Computed values

According to HSE06-D3(BJ)//r2SCAN+rVV10 with a CCSD(T) cluster correction, the etch step (*Si)Si(OH)3 + HF(g) → *SiH + SiF(OH)3(g) (HF breaking the last Si-Si back bond) on H-covered Si(111) with one adatom bound to each topmost Si (A_cell = 1.15 nm²) (remark: not checked against measurements) has a pre-reaction adsorption energy (negative = favorable) of -0.48 eV, a net energy change from isolated reactants to isolated products of -1.28 eV, an adsorbed product complex energy with respect to the isolated reactants of -1.54 eV and an E_des of the gaseous product of 0.26 eV.
At the r2SCAN with HSE06 band edges level, substitutional scandium on the carbon site in 3C-silicon carbide in F-43m, no. 216 (atoms exchanged with reservoirs of the pure elements) (remark: not converged with the cell's size; not checked against measurements) shows a formation energy for EF in the middle of the band gap of 7.45 eV and a most stable charge state with the Fermi level at midgap of 2 e.